Computed values

When a neutral Sb-site vacancy (VSb) in BaPtSb (#187) (Sb-rich chemical potentials) is calculated with r2SCAN+rVV10 (remark: ends as Pt on Sb's site beside a vacancy of Pt), the formation enthalpy is 2.71 eV.
When a neutral Ni-site vacancy (VNi) in Ni₂Ga (#194) (Ni-rich chemical potential, lattice site 2c, frac. coords. [1/3, 2/3, 0.25]) is calculated with r2SCAN (remark: Another defect let the crystal relax to a form that is 6 meV per atom lower, so the crystal may be unstable, though in a metal so small a gain may come from the sampling of k-points), the formation enthalpy is -0.07 eV.
We ran r2SCAN on a neutral Zn-site vacancy (VZn) in 8H-ZnS (zinc-rich environment, lattice site 2b: x/a = 1/3, y/b = 2/3, z/c = 0.75) and found that its formation enthalpy is 4.66 eV.
We ran r2SCAN on a neutral Bi-site vacancy (VBi) in BaBiO(BO₃) (#62) (Bi-rich chemical potentials) and found that its formation enthalpy is 5.54 eV.
We ran r2SCAN+rVV10 on a neutral K-site vacancy (VK) in KAg₂SbS₄ (#121) (K-rich chemical potentials) and found that its formation enthalpy is 3.41 eV.
When a neutral Ga-site vacancy (VGa) in Ga₂SiTe (#122) (Ga-rich chemical potentials) is calculated with r2SCAN+rVV10, the formation enthalpy is 2.35 eV.
We ran r2SCAN on a neutral Ti-site vacancy (VTi) in Hf₃TiO₈ (#2) (Ti-rich chemical potentials) and found that its formation enthalpy is 13.56 eV.
We ran r2SCAN on a neutral Ni-site vacancy (VNi) in thiospinel Ni₂CoS₄ (Ni-rich chemical potentials) and found that its formation enthalpy is 2.92 eV.
When a neutral O-site vacancy (VO) in LaTa₃O₉ (#62) (Wyckoff 8d, x = 0.03, y = 0.03, z = 0.16, oxygen-rich growth) is calculated with r2SCAN, the formation enthalpy is 5.12 eV.
We ran r2SCAN on a neutral Al-site vacancy (VAl) in PdAl₂ (#225) (Al-rich chemical potentials) and found that its formation enthalpy is 2.04 eV.
When a neutral C-site vacancy (VC) in Y₂O₂(CN₂) (#164) (C-rich chemical potentials) is calculated with r2SCAN, the formation enthalpy is 3.63 eV.
When a neutral Ni-site vacancy (VNi) in LaNiBN (#129) (Ni-rich chemical potentials) is calculated with r2SCAN, the formation enthalpy is 1.41 eV.